First-principles data

| crystal | symmetry | theory | distance to the convex hull [meV per atom] | cohesive energy [eV/atom] | ρ [g/cm³] | formation energy per atom including spin-orbit coupling [eV/atom] |
|---|---|---|---|---|---|---|
| Li2PdTeO6 | Pnn2 | r²SCAN | 5 | 3.99 | 5.53 | -1.332 |